- Ir adatom on single-layer 1T-HfS2: r2SCAN+rVV10 shortest adatom–S bond length at the saddle point of the hop with the lowest activation energy 2.25 Å, Δz from the clean surface's topmost atom, at the saddle point of the hop with the lowest activation energy 0.04 Å, net Bader charge at the saddle point of the lowest-energy hopping path -0.20 e, adatom local spin magnetic moment, magnitude, by Hirshfeld analysis at the saddle of the minimum-barrier hop 0.50 Bohr magnetons
- Fe adatom on single-layer 1T-ZrS2: r2SCAN+rVV10 nearest-neighbour distance to S at the preferred adsorption site 2.22 Å, z_ad − z_top(clean) at the lowest-energy site 0.51 Å, Bader charge in the ground-state adsorption site 0.61 e, magnitude of the Hirshfeld atomic spin population N↑ − N↓ of the adatom at the minimum-energy site 2.57 Bohr magnetons
- Si adatom on single-layer 1T-SnS2: r2SCAN+rVV10 (remark: may depend on the cell and k-mesh) nearest-neighbour distance to S at the preferred adsorption site 2.35 Å, z_ad − z_top(clean) at the lowest-energy site 1.33 Å, Bader charge in the ground-state adsorption site 1.20 e, magnitude of the Hirshfeld atomic spin population N↑ − N↓ of the adatom at the minimum-energy site 0.10 Bohr magnetons